Simulation summary

Task: estimate the hybrid DFT (HSE06) result for the (Cᵢ + Fᵢ) complex in 4H-silicon carbide (4H polytype, charge -2, spin 1/2, about Cs symmetry, nucleus: C with 1 C at 1.45 Å and 3 Si at 1.80 to 1.93 Å, part of the defect and with the most spin, mean of 2 alike).
Answer: ¹³C hyperfine tensor eigenvalue with the smallest absolute value -1.68 MHz, ¹³C hyperfine tensor eigenvalue with the second-largest absolute value -2.27 MHz, largest-magnitude principal component of the carbon-13 HFC tensor 84.8 MHz and core-polarization correction to the ¹³C Fermi-contact hyperfine coupling -32.5 MHz